Relaxed structures from a DFT study of the recoil ejection of Br from the surface of initially bare Cu(111), then modified (added Br: 18.2 per nm²)

They can include metastable forms, forms that only their symmetry keeps from distorting, and reference structures, such as a clean host or a free molecule. Many lattices were held, and may come from another functional. Learned potentials proposed many of the starting structures, and made any amorphous part.

A slab (12 Br and 60 Cu atoms, net moment 0.4 μB), relaxed in r2SCAN with the first 24 atoms held:
72
Lattice="8.7209 0 0 -4.3605 7.5525 0 0 0 28.1" pbc="T T F"
Cu 2.907 0 2
Cu 7.267 0 2
Cu 0.727 1.259 2
Cu 5.087 1.259 2
Cu -1.454 2.518 2
Cu 2.907 2.518 2
Cu 0.727 3.776 2
Cu 5.087 3.776 2
Cu -1.454 5.035 2
Cu 2.907 5.035 2
Cu -3.634 6.294 2
Cu 0.727 6.294 2
Cu 1.454 0 4.056
Cu 5.814 0 4.056
Cu -0.727 1.259 4.056
Cu 3.634 1.259 4.056
Cu 1.453 2.518 4.056
Cu 5.814 2.518 4.056
Cu -0.727 3.776 4.056
Cu 3.634 3.776 4.056
Cu -2.907 5.035 4.056
Cu 1.453 5.035 4.056
Cu -0.727 6.294 4.056
Cu 3.634 6.294 4.056
Cu 4.36 0.002 6.122
Cu 2.182 1.257 6.121
Cu 6.539 1.263 6.117
Cu -0.016 2.505 6.102
Cu 4.367 2.518 6.137
Cu 2.17 3.764 6.107
Cu 6.525 3.773 6.128
Cu -0.01 5.037 6.119
Cu 4.364 5.024 6.116
Cu -2.176 6.287 6.126
Cu 2.184 6.281 6.11
Cu 4.361 7.538 6.09
Cu 0.712 1.259 8.125
Cu 0.71 3.759 8.131
Cu 2.883 4.965 8.15
Cu 0.731 6.265 8.137
Cu 2.924 7.537 8.131
Cu 5.096 1.277 8.19
Cu 2.908 2.516 8.186
Cu 7.255 2.529 8.219
Cu -1.461 5.019 8.226
Cu 5.09 6.244 8.154
Cu -1.461 7.536 8.17
Cu 5.066 3.778 8.337
Cu 3.637 6.141 10.129
Cu 7.953 1.261 10.215
Cu -0.598 3.85 10.241
Cu -3.085 7.54 10.15
Cu 1.558 7.546 10.158
Cu 5.813 2.534 10.327
Cu 3.558 3.629 10.411
Cu -2.835 5.002 10.433
Br 3.599 0.21 10.552
Br 1.597 5.345 11.138
Br 1.152 2.274 11.233
Br 4.793 6.56 12.207
Br 6.478 1.182 12.3
Br -1.3 4.505 12.506
Br 3.921 3.426 12.913
Br 3.035 0.01 13.896
Cu 5.93 3.749 14.345
Cu 0.731 7.389 14.866
Cu 3.035 2.113 14.953
Br 0.809 2.536 15.384
Cu 0.452 4.878 15.376
Br 2.485 6.024 15.401
Br 5.215 2.014 15.962
Br -1.751 4.944 16.144
